- cleavage of the Ge-H bond in GeH2(GeH3)-H (Ge cluster model) by aqueous NH2O⁻, 3 further explicit waters, etchant at 1 mol/L, associative path: LC-ωPBE-D3(BJ)/SMD//B3LYP-D4 (remark: this method missed its lab check; the change with temperature is unreliable; ωB97M-V's barriers for Ge and SiGe are far above those from measured etch rates) log10 of the Eyring rate per bond in s⁻¹ (80 °C, 1 mol/L of etchant) -7.3
- indium zinc oxide (amorphous, 5 In per 1 Zn), In atom (bonded to 6 O; 2.81 Å from the defect) at interstitial H (charge +1; as a hydroxyl; nearest metals Zn at 2.4 Å, In at 2.6 Å, Zn at 2.7 Å, In at 2.7 Å and In at 2.8 Å): HSE06 on r2SCAN geometries (remark: such values missed their lab check, which had only other elements; a learned potential made the glass) quadrupole coupling C_Q of ¹¹⁵In -251 MHz
- thermal ALD of HfSi on Si-terminated HfSi(210) (axes b < c < a) from Hf(N(CH3)2)3Cp, then Si2H6, doses: 10 Pa for 2 s then 100 Pa for 10 s, with 5 s purges: a mean-field microkinetic model on r2SCAN+rVV10//rev-vdW-DF2 (worse than guessing on published processes) (remark: this model missed its lab check; the model has no sink for the precursor's carbon, so any that stays limits growth; no growth of HfSi, with solid SiC favoured; that may be false, as this functional puts deposition too far uphill) net Hf growth per cycle (100 °C) 0.00 atoms/nm², net Si growth per cycle (100 °C) 0.00 atoms/nm², net Hf growth per cycle (200 °C) 0.00 atoms/nm², net Si growth per cycle (200 °C) 0.00 atoms/nm², net Hf growth per cycle (300 °C) 0.00 atoms/nm², net Si growth per cycle (300 °C) 0.00 atoms/nm²
- W at the coincidence boundary between Ir (111) and TiN (001), one solute atom per 1.02 nm², matched at 16:11 surface cells, rotated by 4.3°, TiN strained by 3.6% and 0.3%: RPBE (remark: the same calculation in r2SCAN missed its lab check; an idealized interface, with no sites tried inside the TiN) Rice-Wang change in the work of separation per solute atom (negative if embrittling) (solute on the TiN fracture surface) 6.22 eV
- amorphous multicomponent oxide with In, Ga and Zn cations in a mole ratio of 5:1:6, O atom (bonded to 2 In and 2 Ga; 3.59 Å from the defect) at interstitial H (charge -1; as a hydroxyl; nearest metals In at 2.7 Å, Zn at 2.7 Å, Ga at 2.8 Å, Zn at 2.8 Å and Zn at 3.3 Å): r²SCAN (remark: not checked against measurements; a learned potential made the glass; it may ionize in a larger cell; metals trap two of the electrons, and in HSE06 such forms are almost never as stable as charge +1; without the cell's charged background, about 0.2 eV higher per unit of positive charge; with the core hole its sign may differ) initial-state O 1s binding-energy shift (relative to its element's mean in the defect-free film) 0.59 eV, initial-state O 1s binding-energy shift (relative to the same atom without the defect) -0.34 eV
- RuO2 (space group P42/mnm), Cl migration by the interstitial mechanism, at rest Cl takes a site of O and pushes that atom out, in the fastest direction, along [001]: PBEsol + harmonic transition-state theory on rescaled r2SCAN geometries and vibrations (remark: not checked against measurements; run without spin, though r2SCAN would give the crystal moments; one saddle of the network is mostly a move of host atoms, with an assumed prefactor; an unconverged hop may be higher; most of the impurity would be trapped at vacancies, so a measured diffusivity would be lower; reaching this path from the most stable site may cost more) log10 of the diffusivity in m²/s (100 °C) -15.2, log10 of the diffusivity in m²/s (400 °C) -11.5, log10 of the diffusivity in m²/s (800 °C) -9.8, activation energy of diffusion (Arrhenius slope at 400 °C) 0.61 eV, log10 of the diffusion prefactor D0 in m²/s (400 °C) -7.0
- clean Rh(111), band of the rock of CH3 bonded to Al and Rh (the lower in wavenumber of 2 such; one mode per cell) at the reacting site before the step Cl* + AlMe2* → AlMe2Cl (earlier: AlMe2Cl monomer dissociates at its bond to Cl), 1.0 nm² cell: rev-vdW-DF2 (remark: such values missed their lab check in r2SCAN+rVV10) harmonic wavenumber 599 cm-1
- SiH2Cl2 adsorbed on the clean m-ZrO2(001) surface, coverage 0.93 per nm², reacted: split into SiH2 (on O and Zr) and 2 × Cl (on Zr), 2 Si-Cl bonds opened: HSE06-D3//r2SCAN+rVV10 (remark: not checked against measurements; the surface is metastable, as it has a lower form; other products may be lower) reactive adsorption energy from the gas (negative if exothermic) -4.06 eV
- H/Ge(111) at a coverage of one H on every top-layer Ge atom, etch step (*Ge)SiCl3 + HCl(g) → *GeH + SiCl4(g) (HCl breaking the last Si-Ge back bond), 1.25 nm² cell: r2SCAN+rVV10 zero-point correction to the activation barrier (from the adsorbed state) -0.04 eV, zero-point correction to the transition-state energy (relative to the separated reactants) -0.03 eV, zero-point correction to the adsorption energy before reaction 0.02 eV, zero-point correction to the reaction energy (from the separated reactants to the separated products) 0.04 eV
- C (space group Fd-3m), Ag on C's site, charge -1, spin 1, about C3v symmetry, nucleus: C with 4 C at 1.50 to 1.57 Å, 2.56 Å from the atom with the most spin, mean of 6 alike: DD-PBE0 on HSE06 geometries isotropic ¹³C hyperfine coupling a -6.84 MHz, axial ¹³C hyperfine coupling b (A∥ = a + 2b) 0.60 MHz, net spin on the atom (in its Voronoi cell) 0.007 electrons
- clean Cu(111), reaction Cl* + SiH3* → SiH3Cl (ligand's removal by a reducing agent's fragment; following SiH3Cl → SiH3* + Cl*; the grafted Si is bonded to three Cu of the surface), 0.88 nm² cell: r2SCAN+rVV10 Si-Cl distance at the transition state (a bond that the reaction forms) 2.69 Å, Si-Cu distance at the transition state (a bond that the reaction breaks, shortest of 3) 2.29 Å, Si-Cu distance at the transition state (a bond that the reaction breaks, longest of 3) 2.46 Å, Cl-Cu distance at the transition state (a bond that the reaction breaks, shortest of 3) 2.28 Å, Cl-Cu distance at the transition state (a bond that the reaction breaks, longest of 3) 3.48 Å, H-Cu distance at the transition state (a bond that the reaction breaks) 1.66 Å
- a-SiO2 (normal density, bond-switching model), reaction Si-O + HCl → Si-Cl + H-O of one molecule with one Si-O bond, at one 1.63 Å bond picked for a low product, with the attacked Si bonded to 4 O, and the leaving O to 2 Si at an angle of 130° to the bond: rev-vdW-DF2 on r2SCAN+rVV10 geometries (remark: not checked against measurements; the glass is a bond-switching model) energy of the molecule beside the bond before it reacts (relative to the free gas and the empty glass) -0.26 eV
- rutile TiO2 (space group P42/mnm), Cu on Ti's site, net spin 4 μB at charge +1 and 3 μB at charge 0: HISS (remark: the same atoms are lower as another defect; depends on the cell's size; such values missed their lab check) effective phonon energy (charge +1, along the +1/0 configuration coordinate) 34 meV, relaxation energy (charge 0, from the geometry of charge +1) 1.24 eV, Huang Rhys factor (charge 0, from the geometry of charge +1) 30, effective phonon energy (charge 0, along the +1/0 configuration coordinate) 35 meV, emission width at 0 K (electron capture at charge +1) 0.50 eV
- wet-etch step cleaving the Ge-H bond of Ge(SiH3)3-H (SiGe cluster model) with F⁻ and NH4⁺ in water, 3 further explicit waters, etchant at 1 mol/L, its parts already together, direct path with no adduct: ωB97M-V/SMD//B3LYP-D4 (remark: this method missed its lab check; ωB97M-V's barriers for Ge and SiGe are far above those from measured etch rates) Gibbs energy barrier at 25 °C (largest rise from the reactants or any minimum reached first) 152.4 kJ/mol, log10 of the Eyring rate per bond in s⁻¹ (25 °C, 1 mol/L of preassociated etchant) -13.9
- antiferrodistortive SrTiO3, Ir at the Ti position (Ir(Ti)), net spin 2 μB at charge +1 and 1 μB at charge 0: HSE (remark: depends on the cell's size; may include a distortion of the host itself; such values missed their lab check) relaxation energy (charge +1, from the geometry of charge 0) 0.87 eV, Huang Rhys factor (charge +1, from the geometry of charge 0) 16, effective phonon energy (charge +1, along the +1/0 configuration coordinate) 43 meV, relaxation energy (charge 0, from the geometry of charge +1) 0.89 eV, Huang Rhys factor (charge 0, from the geometry of charge +1) 16, effective phonon energy (charge 0, along the +1/0 configuration coordinate) 44 meV
- β-Si3N4, Pb at the Si position (Pb(Si)), charge -1, spin 1/2, about Cs symmetry: PBEsol on HSE06 geometries (remark: this charge is never the stable one) net spin on all the N atoms 0.64 electrons, net spin on all the Pb atoms 0.27 electrons, net spin on all the Si atoms 0.09 electrons
- the gas-phase oxidative addition Rh(hfac)(CO)2 + SiH2Cl2 → Rh(SiH2Cl)(hfac)Cl(CO)2, hfac: hexafluoroacetylacetonate: transition-state theory with Eckart tunneling on PBE0-D3(BJ)//ωB97X-D3(BJ) (remark: the same calculation in ωB97M-V missed its lab check on rates; may be far slower at low pressure) log10 of the rate constant in cm³ molecule⁻¹ s⁻¹ (100 °C, high-pressure limit) -28.1, log10 of the rate constant in cm³ molecule⁻¹ s⁻¹ (200 °C, high-pressure limit) -25.4, log10 of the rate constant in cm³ molecule⁻¹ s⁻¹ (300 °C, high-pressure limit) -23.7, log10 of the rate constant in cm³ molecule⁻¹ s⁻¹ (400 °C, high-pressure limit) -22.4
- oxygen vacancy (V_O) close to the interface between amorphous HfO2 and amorphous In2O3, 4.1 Å into the amorphous HfO2 from interface 1, at a site bonded to 4 Hf, Fermi level at the VBM of amorphous In2O3, against O2 molecules: HISS (remark: one site in one model; the defect moves or rebonds away from this site; a lower structure may be missing; not checked against measurements) formation energy (charge +2) -3.20 eV
- AlN(10-10), with one NH2 on each top Al and one H on each top N, reaction N-AlMe(OiPr)* + N2H4 → N-Al(OiPr)(NHNH2)* + CH4 (co-reactant's ligand exchange; following N-H* + AlMe2(OiPr) → N-AlMe(OiPr)* + CH4; the grafted Al is bonded to one N and one NH2 of the surface), 0.93 nm² cell: transition-state theory on rev-vdW-DF2//r2SCAN+rVV10 (remark: r2SCAN+rVV10 missed its lab check on barriers; a higher saddle may lie on the way; a lower path may exist) log10 of the rate of crossing the barrier in s⁻¹ (from the gas at 1 Torr, per free site, 100 °C) -12.0, log10 of the rate of crossing the barrier in s⁻¹ (from the gas at 1 Torr, per free site, 200 °C) -9.0, log10 of the rate of crossing the barrier in s⁻¹ (from the gas at 1 Torr, per free site, 300 °C) -7.1, log10 of the rate of crossing the barrier in s⁻¹ (from the gas at 1 Torr, per free site, 400 °C) -5.6, log10 of the rate constant of crossing the barrier in s⁻¹ (from the adsorbed state, 100 °C) -7.4, log10 of the rate constant of crossing the barrier in s⁻¹ (from the adsorbed state, 200 °C) -3.1
- unsaturated bond on a Si atom bonded to three O atoms, close to the interface of SiO2 on Si0.5Ge0.5(001) strained to match Si, 3.6 Å into the amorphous SiO2 from interface 2, total charge 0, reaction: Si-F + H2O → Si-OH + HF: HSE (remark: one path at one site in one model; not checked against measurements) energy of the initial state relative to the neutral passivated site alone and H2O in the gas -0.05 eV, energy of the transition state relative to the neutral passivated site alone and H2O in the gas 1.25 eV
- thermal ALD of TiSi2 on Si/Ti-terminated C54-TiSi2(131) (axes a < b < c) from Ti(CH3)Cl3, then SiH2Cl2, doses: 10 Pa for 2 s then 100 Pa for 10 s, with 5 s purges: a mean-field microkinetic model on rev-vdW-DF2 (worse than guessing on published processes) (remark: this model missed its lab check; growth from the precursor alone may be false; the model has no sink for the precursor's carbon, so any that stays limits growth; saturation is unsure, as dense layers rebuild the surface; no growth of TiSi2, with solid C favoured; that may be false, as this functional puts deposition too far uphill) net Si growth per cycle (100 °C) 0.00 atoms/nm², net Ti growth per cycle (100 °C) 0.00 atoms/nm², net Si growth per cycle (200 °C) 0.00 atoms/nm², net Ti growth per cycle (200 °C) 0.00 atoms/nm², net Si growth per cycle (300 °C) 0.00 atoms/nm², net Ti growth per cycle (300 °C) 0.00 atoms/nm²
- wurtzite ZnO(10-10) fluorinated to 11.9 F/nm², surface O atom (bonded to 4 Zn; 1.6 Å below the adsorbate-free surface's top heavy atom) beside intact adsorbed aniline, coverage 0.75 per nm²: r2SCAN on r2SCAN+rVV10 geometries (remark: the surface is metastable, as it has a lower form; a bond of the surface opens) Bader charge of O (ground state) -1.24 e, Bader charge of O (with the core hole, counting its charge) -0.78 e
- amorphous multicomponent oxide with In, Ga and Zn cations in a mole ratio of 1:2:1, In atom (neighbours O at 2.04, 2.12, 2.15, 2.17 and 2.19 Å; nearest metal Ga at 3.06 Å), defect-free, quenched sample 8: LAK ΔSCF on r2SCAN geometries (remark: not checked against measurements; a learned potential made the glass) core-level In 3d binding-energy shift (relative to its element's mean in the defect-free film) 0.39 eV
- CH3CH2CH3 on Si/Ti-terminated Ti5Si3(0001): r2SCAN+rVV10//rev-vdW-DF2 (remark: the same calculation in rev-vdW-DF2 missed its lab check; run without spin, with rev-vdW-DF2's change with spin added; the program warned about an electronic state) adsorption energy (negative if bound) -0.54 eV, formation energy (against CH4(g) and H2(g)) 0.96 eV
- amorphous multicomponent oxide with In, Ga and Zn cations in a mole ratio of 4:1:1, In atom (bonded to 5 O; 2.60 Å from the defect) at interstitial H (charge +1; as a hydroxyl; nearest metals Zn at 2.5 Å, In at 2.6 Å, In at 2.6 Å, In at 3.3 Å and Zn at 3.4 Å): LAK on r2SCAN geometries (remark: such values missed their lab check, which had only other elements; a learned potential made the glass) quadrupole coupling C_Q of ¹¹⁵In 184 MHz
- amorphous In-Ga-Zn oxide (In:Ga:Zn = 3:2:1), In atom (bonded to 5 O at 2.09 to 2.17 Å), defect-free, quenched sample 7: LAK on r2SCAN geometries (remark: such values missed their lab check, which had only other elements; a learned potential made the glass) quadrupole coupling C_Q of ¹¹⁵In 286 MHz
- Bi3SbTe6 (space group R-3m, No. 166), Cr at an interstitial site (Cr(i)), an ordered alloy: HSE (remark: a lower state may be missing; a further charge may be stable; this method missed its lab check) highest stable charge 2 e, lowest stable charge 0.00 e
- bare GaN (10-10) substrate, F atom (in C5HF6O2; bonded to C; F-C 1.31 Å; one of 2 alike) of reacted hexafluoroacetylacetone (enol) (split into C5HF6O2 (on Ga and N) and H (on N)), coverage 1.01 per nm²: r2SCAN+rVV10 (remark: other products may be lower) height above the adsorbate-free surface's top heavy atom 3.7 Å
- wet-etch step cleaving the Si-H bond of SiH(GeH3)2-H (SiGe cluster model) with F⁻ and NH4⁺ in water, 3 further explicit waters, etchant at 1 mol/L, its parts already together, associative path: ωB97M-V/SMD//B3LYP-D4 (remark: this method missed its lab check) electronic energy of the reactant complex relative to the separated reactants -27.0 kJ/mol, electronic energy of the first transition state relative to the separated reactants (Si-F forms) 12.3 kJ/mol, electronic energy of the intermediate relative to the separated reactants (adduct) -9.2 kJ/mol, electronic energy of the second transition state relative to the separated reactants (Si-H breaks and H transfer) 53.9 kJ/mol, electronic energy of the product complex relative to the separated reactants -51.0 kJ/mol
- Ir in place of one Si atom 4.5 Å below the Si-terminated hexagonal MoSi2(10-11) surface: BEEF-vdW on rescaled rev-vdW-DF2 geometries (remark: the same calculation in rev-vdW-DF2 missed its lab check on pure metals) substitution energy (Ir taken from solid Ir, Si returned to solid Si) 1.81 eV
- amorphous sp² network of BN, reaction B-N + HBr → B-Br + H-N of one molecule with one B-N bond, at one 1.44 Å bond picked as typical, with the attacked B bonded to 3 N, and the leaving N to 3 B at angles of 110° and 119° to the bond: r2SCAN on r2SCAN+rVV10 geometries (remark: the same calculation in r2SCAN+rVV10 missed its lab check on reaction energies; the glass is a bond-switching model) reaction energy (from the free gas and the empty glass, negative if favourable) 2.09 eV
- gallium zinc oxide (amorphous, 1 Ga per 2 Zn), Ga atom (neighbours O at 1.82, 1.88 and 1.88 Å; H at 1.59 Å; nearest metal Zn at 2.82 Å; 1.59 Å from the defect) at interstitial H (charge -1; as H on metal; nearest metals Ga at 1.6 Å, Zn at 1.7 Å, Zn at 2.8 Å, Ga at 3.1 Å and Zn at 3.4 Å): HSE06 on r2SCAN geometries (remark: such values missed their lab check; a learned potential made the glass; usually not the lowest form at this charge; includes a lasting rearrangement of the glass) quadrupole coupling C_Q of ⁷¹Ga 9.8 MHz, field-gradient asymmetry η 0.39